{"compound": "Ir(cyclo[CH₂CHCHCHCHCH]) adsorbed on Ir(211)", "method": "rev-vdW-DF2", "shortest bond between an Ir atom of the adsorbate and an Ir atom of the surface [angstrom]": 2.55, "shortest C–Ir bond length between adsorbate and surface [angstrom]": 2.13, "d_max(Ir-C) within the adsorbate [angstrom]": 2.18, "longest C-C bond length in the adsorbate [angstrom]": 1.52}